{"compound": "SrAl2Ge2O8", "space_group": "P-3", "system": "(10-11) slab, 11.9 Å thick", "method": "HSE06", "VBM depth below vacuum [eV]": 6.99}